Co4 Ir1 Ni3 in P3m1, no. 156
functional: PBEsol
C13: 137.8 GPa
C33: 440.7 GPa
C44: 98.63 GPa
maximum local spin moment: 1.712 Bohr magnetons
isotropic Poisson ratio (VRH): 0.296
polycrystalline longitudinal elastic wave velocity vl: 5.976 km s⁻¹